Computed values

We ran r2SCAN on r2SCAN+rVV10 geometries on 2H-WS2 (P63/mmc) with Fe on 4.17% of the W sites (7.7×10²⁰ cm⁻³) (bulk layered crystal, periodic array of neutral dopants, at the undoped r2SCAN+rVV10 lattice, site symmetry -6m2, no spin-orbit coupling) (remark: not checked against measurements; another form is close in energy, and other methods may prefer it; one dopant per cell can't show mixed charge states) and found that its number of delocalized host-band carriers per dopant atom is 0.00. When InAs:Al (F-43m, N_Al = 2.8×10²⁰ cm⁻³, 1.56% of In sites) (periodically repeated neutral impurity, at the pure host's r2SCAN+rVV10 lattice constants, SOC not included) is calculated with r2SCAN (remark: not checked against measurements), the number of delocalized host-band carriers per dopant atom is 0.00. We ran r2SCAN on Zn2SnO4 (P4122) doped with Si on 6.25% of the Sn sites (7.7×10²⁰ cm⁻³) (neutral dopants in a periodic supercell, undoped r2SCAN lattice parameters, without SOC) (remark: not checked against measurements) and found that its number of delocalized host-band carriers per dopant atom is 0.00. We ran LAK on r2SCAN geometries on Pmc21 MgZnO2 doped with 2.6×10^21 cm^-3 Ge on Zn sites (12.5% substitution) (ordered alloy host, neutral dopants in a periodic supercell, lattice fixed at undoped r2SCAN values, Cs site, without spin-orbit coupling) (remark: not checked against measurements; the host is distorted throughout the cell; another form is close in energy, and other methods may prefer it; one dopant per cell can't show mixed charge states) and found that its number of delocalized host-band carriers per dopant atom is 0.00. We ran TASK on r2SCAN geometries on InAs:Y (F-43m, N_Y = 5.6×10²⁰ cm⁻³, 3.12% of In sites) (periodically repeated neutral impurity, at the pure host's r2SCAN+rVV10 lattice constants, SOC not included) (remark: not checked against measurements) and found that its number of delocalized host-band carriers per dopant atom is 0.00. When substitutionally Nb-doped HfS2 (P-3m1, 4.17% of Hf sites, 6.2×10²⁰ cm⁻³) (bulk layered crystal, periodic array of neutral dopants, at the undoped r2SCAN+rVV10 lattice, site symmetry 2/m, no spin-orbit coupling) is calculated with TASK on r2SCAN+rVV10 geometries (remark: not checked against measurements; another form is close in energy, and other methods may prefer it; one dopant per cell can't show mixed charge states), the number of delocalized host-band carriers per dopant atom is 0.00. When GaAs (F-43m) with P on 3.12% of the As sites (6.9×10²⁰ cm⁻³) (periodic array of neutral dopants, at the undoped r2SCAN lattice, no spin-orbit coupling) is calculated with LAK on r2SCAN geometries (remark: not checked against measurements), the number of delocalized host-band carriers per dopant atom is 0.00. We ran LAK on r2SCAN geometries on Se-substituted SnO2 (P42/mnm, O-site dopant fraction x = 3.12%, N_Se = 1.7×10²¹ cm⁻³) (periodic array of neutral dopants, undoped r2SCAN lattice, site symmetry m, no SOC) (remark: not checked against measurements; another form is close in energy, and other methods may prefer it) and found that its number of delocalized host-band carriers per dopant atom is 0.00. When InAs:Sc (F-43m, N_Sc = 5.6×10²⁰ cm⁻³, 3.12% of In sites) (periodically repeated neutral impurity, at the pure host's r2SCAN+rVV10 lattice constants, SOC not included) is calculated with HSE06 on r2SCAN geometries (remark: not checked against measurements), the number of delocalized host-band carriers per dopant atom is 0.00, the theoretical undoped host band gap is 0.381 eV and the theoretical E_LUMO − E_HOMO of the doped cell over the sampled k-points is 0.548 eV. When 3C-SiC:Pb (F-43m, 1.56% of C sites, [Pb] = 7.6×10²⁰ cm⁻³) (neutral dopants in a periodic supercell, undoped r2SCAN lattice parameters, without SOC) is calculated with LAK on r2SCAN geometries (remark: not checked against measurements), the number of delocalized host-band carriers per dopant atom is 0.00.